Calculated properties

At the PBE level, ZnFeTe2 (P-3m1) shows a mean density of states in a window of roughly ±0.2 eV centred on EF of 0.325 states/eV per atom and a mean carrier speed at the Fermi energy of 4.539 10⁵ m/s.

According to LDA, the (10-10) surface of PdNi (R-3m) (3.8 Å film) has a mean density of states in a window of roughly ±0.2 eV centred on EF of 1.825 states/eV per atom and a spin polarisation near the Fermi level of -68.04 %.

According to rev-vdW-DF2, PtPdSTe (#160) has a mean density of states in a window of roughly ±0.2 eV centred on EF of 0.579 states/eV per atom and a mean carrier speed at the Fermi energy of 6.048 10⁵ m/s.

At the PBEsol level, the (10-10) surface of NiAs-type NiBi (P63/mmc) (10.7 Å film) (remark: doubtful: the k-mesh, or the interpolation on it, may be too coarse) shows a mean density of states in a window of roughly ±0.2 eV centred on EF of 0.694 states/eV per atom.

At the PBEsol level, the PdPtGeSi (100) surface (#31) (3.6 Å thick film) shows a mean density of states in a window of roughly ±0.2 eV centred on EF of 0.569 states/eV per atom.

At the rev-vdW-DF2 level, a (10-10) slab of ZrN (thickness ~8 Å, Hf replacing the outermost Zr atoms) shows a mean density of states in a window of roughly ±0.2 eV centred on EF of 0.400 states/eV per atom.

At the PBE level, the Ni2GeSi (010) surface (#26) (16.8 Å thick film) shows a mean density of states in a window of roughly ±0.2 eV centred on EF of 0.416 states/eV per atom.

According to BLYP, the rhombohedral Bi (10-11) surface (#166) (11.3 Å thick film) (remark: doubtful) has a mean density of states in a window of roughly ±0.2 eV centred on EF of 0.183 states/eV per atom.

According to PBEsol, the (11-20) surface of CoAl (R-3m) (4.1 Å film) has a mean density of states in a window of roughly ±0.2 eV centred on EF of 1.303 states/eV per atom, a spin polarisation near the Fermi level of -39.69 % and a highest spin moment of any atom of 1.238 Bohr magnetons.

According to PBE, PdPtSi2 (#26) has a mean density of states in a window of roughly ±0.2 eV centred on EF of 0.255 states/eV per atom.

According to PBE, CaZrNP (R3m) has a mean density of states in a window of roughly ±0.2 eV centred on EF of 0.160 states/eV per atom and a mean carrier speed at the Fermi energy of 5.262 10⁵ m/s.

At the PBE level, 1T-PtSe2 shows a mean density of states in a window of roughly ±0.2 eV centred on EF of 0.223 states/eV per atom.

At the PBEsol level, the (100) surface of Co2PtAl (I4/mmm) (5.5 Å film) shows a mean density of states in a window of roughly ±0.2 eV centred on EF of 1.392 states/eV per atom, a spin polarisation near the Fermi level of -70.57 % and a highest spin moment of any atom of 1.452 Bohr magnetons.

At the PBEsol level, RhLaSi3 (#107) shows a mean density of states in a window of roughly ±0.2 eV centred on EF of 0.354 states/eV per atom.

According to PBE, the (10-10) surface of hexagonal ReB2 (P63/mmc) (10.1 Å film) has a mean density of states in a window of roughly ±0.2 eV centred on EF of 0.284 states/eV per atom.

At the r²SCAN level, the W2NbHfC3 (11-20) surface (#160) (7.9 Å thick film) shows a mean density of states in a window of roughly ±0.2 eV centred on EF of 0.479 states/eV per atom.